Calculated properties

r²SCAN predicts that non-crystalline Ni$_{54}$Zr$_{19}$Si$_{27}$ (remark: a learned potential made the glass) has a Kubo-Greenwood resistivity at 300 K of 209 μΩ cm.
r²SCAN gives Ta$_{77}$N$_{23}$ glass (remark: a learned potential made the glass; some cells are partly ordered) a Kubo-Greenwood resistivity at 300 K of 190 μΩ cm.
r²SCAN predicts that amorphous W76Zr24 (remark: a learned potential made the glass; some cells are partly ordered) has a Kubo-Greenwood resistivity at 300 K of 148 μΩ cm.
r²SCAN gives non-crystalline Ca$_{60}$Al$_{30}$Ga$_{10}$ (remark: a learned potential made the glass) a Kubo-Greenwood resistivity at 300 K of 252 μΩ cm.
r²SCAN predicts that non-crystalline Ni$_{44}$Pt$_{16}$Au$_{15}$P$_{25}$ (remark: a learned potential made the glass) has a Kubo-Greenwood resistivity at 300 K of 173 μΩ cm.
r²SCAN predicts that amorphous Ni50B40W10 (remark: a learned potential made the glass) has a Kubo-Greenwood resistivity at 300 K of 182 μΩ cm.
r²SCAN gives non-crystalline Ni$_{57}$Ta$_{43}$ (remark: a learned potential made the glass) a Kubo-Greenwood resistivity at 300 K of 165 μΩ cm.
r²SCAN predicts that non-crystalline Zr$_{50}$Al$_{19}$Si$_{31}$ (remark: a learned potential made the glass) has a Kubo-Greenwood resistivity at 300 K of 229 μΩ cm.